DFT results

Calculations on a neutral O interstitial in CaMnRhP2 (I-4m2) (25-atom cell, from the pure elements) with r2SCAN yield an E_f of -1.58 eV.
Calculations on neutral v_Hf (site 3 of 4) in Hf4SnS7Se3 (P3m1) (45-atom supercell, referenced to the pure elements) with r2SCAN+D3(BJ) yield an E_f of 7.90 eV.
Calculations on a neutral Mg vacancy in MgIn2Se4 (P-42m) (28-atom cell, from the pure elements) with HSE06 (remark: doubtful: it includes the strain energy of another functional's geometry) yield an E_f of 4.43 eV.
With r2SCAN, we obtain for neutral Mn_Se in CuMn2InSe4 (I-42m) (32-atom supercell, referenced to the pure elements) (remark: doubtful: it includes the strain energy of another functional's geometry) an E_f of 3.52 eV.